Calculated properties

1. tetragonal ordered Si0.5Ge0.5 [I-4m2, #119], Ga_{Si} center (next to 2 Ge and 2 Si), sublattice concentration 1/15: LDA substitution energy E_sub 0.43 eV
2. rhombohedral CdSiCTe [R3m, #160], Al_{Cd} center, sublattice concentration 1/7: PBEsol substitution energy E_sub -1.93 eV
3. rhombohedral ordered MgS0.5Se0.5 [R3m, #160], Cl_{Se} center (site 1 of 2), sublattice concentration 1/8: r2SCAN (remark: doubtful) substitution energy E_sub 1.71 eV
4. Ti3AlC [R-3m], N substituting for C, 1 in 7: r2SCAN substitution energy E_sub -1.72 eV
5. zircon-type LuPO4, Ti_{Lu} center, sublattice concentration 1/6: MACE-MPA-0 (machine-learned potential) substitution energy E_sub 3.62 eV
6. rock salt BaS, As_{S} center, sublattice concentration 1/16: PBEsol (remark: doubtful) substitution energy E_sub 3.22 eV
7. trigonal ordered Mg0.25Zn0.75O [P3m1, #156], Cu_{Mg} center, sublattice concentration 1/4: r2SCAN substitution energy E_sub 5.10 eV
8. orthorhombic TiSi [Cmmm, #65], Sc_{Ti} center, sublattice concentration 1/16: r2SCAN+SOC (remark: doubtful: it includes the strain energy of another functional's geometry) substitution energy E_sub 0.30 eV